DFT results

rhombohedral WCr₄Mo₂ in #166 | LAK | DOS near E_F (about ±0.2 eV) 0.554 states/eV per atom
tetragonal TaPd₂Au in #139, cell parameters taken from TaPd₂Cu | DFT (PBEsol) | DOS near E_F (about ±0.2 eV) 0.533 states/eV per atom | mean Fermi velocity ⟨v_F⟩ 3.904 10⁵ m/s | polycrystalline shear modulus in the Voigt-Reuss-Hill approximation 120.0 GPa | VRH Young's modulus 322.2 GPa | second-order elastic constant C11 432.5 GPa | second-order elastic constant C12 311.1 GPa